iron molybdenum fluoride (FeMoF₅) in C2/c by r2SCAN+U => iron 3d occupation number per atom 6.1, mean energy of the filled iron 3d states measured from the valence band edge -3.30 eV, molybdenum 4d occupation number per atom 3.8, mean energy of the filled molybdenum 4d states measured from the valence band edge -3.20 eV, fluorine 2p occupation number per atom 5.7, mean energy of the filled fluorine 2p states measured from the valence band edge -5.29 eV